Calculated properties

Formula	Symmetry	System	experiment	Functional	Remark	Result
Hf2Co3Al	Cmmm	-	-	OFR2	doubtful: it includes the strain energy of another functional's geometry	E_form -0.47 eV per atom
Cs3ReO4	I-42m	-	-	DFT-r2SCAN	-	hole conductivity effective mass (directional harmonic mean) 3.167 mₑ
Ba2ZnO3	Immm	-	-	WC	-	theoretical energy band gap 0.95 eV
Hf3C2	R-3m	-	-	DFT-HSE06	doubtful: it includes the strain energy of another functional's geometry	E_form -0.89 eV per atom
ordered Mg0.2Cd0.8O	I-4	-0.75% uniaxial strain along [001]	-	TASK	-	theoretical E_g (direct) 1.528 eV
AgAlS2	P3m1	-0.75% biaxial strain in the (11-20) plane	unstrained AgAlS2 (chalcopyrite, I-42d): band gap 3.13 eV	AM05	-	theoretical energy band gap 1.75 eV
ZrWTiN2	Cc	-	-	DFT-r2SCAN	-	mean Ti-site bond distance (CN = 4) 2.116 Å
ZrWCoSi2	I-4m2	-	-	BEEF-vdW	-	C13 141.6 GPa; C33 285.9 GPa; C44 56.23 GPa; largest single-site spin moment (m_max) 0.999 Bohr magnetons; ν_VRH 0.357; speed of sound (longitudinal, polycrystalline) 5.453 km/s
Nb7Pt	I4/mmm	on the lattice of V7Pt	-	DFT (LDA)	-	DOS near E_F (about ±0.2 eV) 0.664 states/eV per atom
Sc3Zn2Ga	P-3m1	+1.6% biaxial strain in the (0001) plane, other dimensions held	-	DFT-PBEsol	without LO-TO splitting	maximum zone-center phonon frequency (no LO-TO splitting) 234 1/cm
Li2BeSnTe4	I-4	-	-	MACE-MPA-0 (machine-learned potential)	-	incompressibility 29 GPa
TaTi3Mo4	Pmm2	-	-	DFT-PBEsol	-	cell volume per atom 16.0 Å3/atom